Computed values

Crystal; Space group; System; Functional; Result
FrLuSe₂ (francium lutetium selenide); R3̄m; (101̄0) plane strained biaxially by -0.8%; SCAN+rVV10; "E(ε) − E(0) 1.264 meV atom⁻¹; ⟨σ∥⟩ (tension positive) -0.701 GPa"
CdSe (cadmium(II) selenide); P4₂/mnm; applied [110]–[001] shear of +1.2%; r2SCAN; "E(ε) − E(0) 0.155 meV atom⁻¹; shear stress 0.136 GPa"